DFT results

Crystal  Case  Theory  Remark  ¹⁷O quadrupole coupling constant (C_Q) [MHz]
InGaZnO4 (amorphous, low density, 5.24 g/cm³)  O atom (bonded to 1 In, 1 Ga and 1 Zn at 1.86 to 2.15 Å), defect-free, melt-quenched sample 7  r2SCAN with semicore states  such values missed their lab check; a learned potential made the glass  3.36